Simulation summary

According to PET-OMat-S (machine-learned potential), monoclinic Nb2TaMo6 (C2/m, monoclinic) (-4.5% uniaxial strain along [100]) has a strain energy of 24.15 meV/atom and a uniaxial stress σ (positive in tension) of -11.29 GPa.
According to HSE, tetragonal silicon carbide (P-4m2, tetragonal) has an average DOS within approximately ±0.2 eV of the Fermi level of 0.173 states/eV per atom.
At the HSE level, RuNi2Cu3 (Pm) (+2% biaxial strain in the (010) plane, other dimensions held) shows an average DOS within approximately ±0.2 eV of the Fermi level of 0.501 states/eV per atom.
At the r²SCAN level, tetragonal NaPrRuH6 (P4/nmm, tetragonal) shows a maximum local spin moment of 1.896 Bohr magnetons.